Simulation summary

crystal & symmetry & system & theory & E_f [eV per atom] & observed \\
\hline
BaCuSi2O6 & P2/m & - & DFT (r2SCAN) & -2.56 & - \\
La2ZrS5 & Pbam & - & r2SCAN+rVV10 & -2.29 & - \\
ScTaCrB6 & Pmma & - & DFT-PBE & -0.71 & - \\
CsFe2O3(OH) & P21 & - & DFT-PBE & -1.35 & - \\
delafossite CuTaN2 & R-3m & - & DFT (r2SCAN) & -0.70 & - \\
cesium copper antimonide Cs3Cu3Sb2 & R-3m & - & hybrid DFT (HSE06) & -0.32 & - \\
copper manganese tungsten sulfide CuMnWS4 & P-42c & - & DFT (r2SCAN) & -0.62 & - \\
AsHCl2 & P212121 & - & r2SCAN+D4 & -0.55 & - \\
CONS & C2/c & - & r2SCAN+D4 & -0.21 & - \\
AgAu4I5 & P-421m & - & r2SCAN+rVV10 & -0.07 & - \\
sodium titanium oxide Na2TiO3 & Fddd & - & DFT (r2SCAN) & -2.64 & Na2TiO3 (phase not stated): formation enthalpy = -1551.6 kJ/mol (298.15 K) \\
barium gallium telluride BaGa4Te5 & C2/m & - & r2SCAN+rVV10 & -0.70 & - \\
Rb2HfBr6 & Fm-3m & - & DFT-PBE & -1.65 & - \\
sodium molybdenum palladium arsenide Na2MoPdAs2 & Pccm & - & DFT (r2SCAN) & -0.51 & - \\
intermetallic NbRh & P4/mmm & - & DFT-PBE & -0.42 & - \\
silver telluride AgTe3 & P21/c & - & DFT (r2SCAN) & 0.05 & - \\
Yb2OsRh3B4 & C2 & no spin & DFT (r2SCAN) & -0.68 & - \\
CsKTa2S6 & P3m1 & - & r2SCAN+rVV10 & -1.31 & - \\
lutetium zinc germanide LuZnGe & P63/mmc & - & DFT (r2SCAN) & -0.66 & - \\
Ca2PI & R-3m & - & DFT (r2SCAN) & -1.64 & - \\
cubic double perovskite Pb2LuTaO6 & - & - & DFT (r2SCAN) & -2.54 & - \\
silver vanadium oxide Ag2VO4 & C2/m & - & r2SCAN+U & -1.28 & - \\
LaPdAuInSn & P4/nmm & - & DFT-PBE & -0.71 & - \\
Hf2Ti2C3S & P63/mmc & - & DFT (r2SCAN) & -1.24 & - \\